formula, symmetry, case, functional, remark, result
SrO3, P-421m, -, rev-vdW-DF2, -, enthalpy of formation -1.51 eV atom⁻¹
Mg2AsN3, Cmc21, -, r2SCAN+rVV10, -, "r2SCAN phonon thermal conductivity in the a direction at room temperature from Boltzmann transport theory 40.21 W m-1 K-1; phonon thermal conductivity along b at room temperature from r²SCAN Boltzmann transport calculations 43.26 W m-1 K-1; lattice contribution to the c-axis thermal conductivity at room temperature from Boltzmann transport theory at the r2SCAN level 51.29 W m-1 K-1; phonon mean free path at which the normalized cumulative κL reaches 0.5 (BTE with r2SCAN, T = 300 K) 140.8 nm; κL (avg., isotopically pure, 300 K, r2SCAN-BTE) 46.22 W m-1 K-1; 4-phonon to total scattering rate ratio for heat-carrying modes (phonon BTE, r2SCAN, 300 K) 2.5 %"
SnSi2Te6, C2/c, "temperature: 600, bands: hse06, carriers: holes, doping: 19", phonons at Γ and the response to a field (r2SCAN+rVV10), -, DC dielectric constant specified in the AMSET settings 12.7; effective polar optical phonon energy 13 meV
NaCl-type yttrium monobismuthide, -, -, "Ziman's formula (on r2SCAN's electron-phonon coupling, with PBEsol's spin-orbit correction)", -, "d ln ρe-ph/dT at room temperature (r2SCAN, SOC-corrected where applicable) 0.351 % per K"
GdCu6O8Cl, Fm-3m, -, r2SCAN+U, the magnetic order is undecided, net spin moment 0.19 Bohr magnetons per atom
MgNi3Si2, Imm2, -, DFT (r2SCAN), -, electrical resistivity at 300 K 26.5 uOhm cm
NdPdBi2, P4/nmm, -, "r2SCAN+rVV10, with independent particles", -, imaginary refractive index k of the film at 193 nm 2.13; n_film(193 nm) 1.49
Sm3AlS6, Cmc21, -, DFT (r2SCAN), -, shear modulus 30 GPa; Young modulus 80 GPa
LuMoO4, P-1, -, DFT (r2SCAN), -, net spin moment 0.00 Bohr magnetons per atom
Sc2GaP, Cmcm, -, DFT (r2SCAN), -, incompressibility 88 GPa
YRhGa3Ge, Cmcm, spin-orbit: if heavy, DFT (r2SCAN), -, "minimum over directions of the phonon-limited resistivity ρ at room temperature (r2SCAN, with SOC correction if any) 19.07 uOhm cm; ratio of worst-direction to best-direction resistivity in r2SCAN, after any SOC correction 1.96; phonon contribution to the resistivity at 77 K from Ziman's formula with the r2SCAN functional and any spin-orbit coupling (SOC) correction 5.25 uOhm cm; d ln ρe-ph/dT at room temperature (r2SCAN, SOC-corrected where applicable) 0.350 % per K; Drude momentum relaxation time of electrons at room temperature in r2SCAN, with any spin-orbit coupling correction included 9.1 fs; intraband plasma energy at the r2SCAN level 4.41 eV"
sodium monophosphide, P212121, -, perturbation theory (r2SCAN), -, high-frequency dielectric constant ε∞ used in the AMSET calculation 7.0